Compound  Symmetry  experiment  Functional  Remark  Result
MoFeBe  Imma  -  r2SCAN  -  largest atomic magnetic moment 2.20 μB; saturation magnetization 0.73 T; magnitude of the spin polarisation P at the Fermi energy 2 %; energy of the lowest non-ferromagnetic order relative to the ferromagnetic state 42 meV per magnetic atom
CuV₂Se₄  Fd3̄m  -  r2SCAN+rVV10  -  largest atomic magnetic moment 1.65 μB; saturation magnetization 0.26 T; magnitude of the spin polarisation P at the Fermi energy 81 %; energy of the lowest non-ferromagnetic order relative to the ferromagnetic state 24 meV per magnetic atom
zinc-blende cobaltous oxide  -  CoO (rock salt, Fm-3m): ordered moment = 3.8 μB (for Co)  r2SCAN+U  -  largest atomic magnetic moment 2.44 μB; saturation magnetization 0.00 T; energy of the lowest non-ferromagnetic order relative to the ferromagnetic state -90 meV per magnetic atom
Sc₂Ti₃Co₃Pd₁₂  R3̄m  -  r2SCAN  the magnetic order is undecided  largest atomic magnetic moment 1.69 μB; saturation magnetization 0.14 T; magnitude of the spin polarisation P at the Fermi energy 47 %; energy of the lowest non-ferromagnetic order relative to the ferromagnetic state 1.9 meV per magnetic atom
CuMnTeO₅F  Pna2₁  -  r2SCAN+U  -  largest atomic magnetic moment 3.29 μB; saturation magnetization 0.00 T; energy of the lowest non-ferromagnetic order relative to the ferromagnetic state -18 meV per magnetic atom
MoMn₇As₆  C2/m  -  r2SCAN+rVV10  -  largest atomic magnetic moment 3.85 μB; saturation magnetization 0.00 T; magnitude of the spin polarisation P at the Fermi energy 0.00 %; energy of the lowest non-ferromagnetic order relative to the ferromagnetic state -73.9 meV per magnetic atom
FeMoO3  C2/m  -  HSE06  -  largest atomic magnetic moment 3.69 μB; saturation magnetization 0.00 T
Mn2VO4  Cm  -  r2SCAN+U  -  largest atomic magnetic moment 4.13 μB; saturation magnetization 0.00 T; energy of the lowest non-ferromagnetic order relative to the ferromagnetic state -21.2 meV per magnetic atom